DFT results

ZrTi3N4 [C2/m], (010) slab, 7.7 Å film by LDA (remark: doubtful: it includes the strain energy of another functional's geometry) => surface energy 3.16 J/m²
CoPd [Pmmn], (100) surface, 6.6 Å film by PBEsol => mean distance to the nearest neighbour 2.426 Å, distance between the film's outermost nuclei 5.308 Å, shortest distance between two atoms 2.362 Å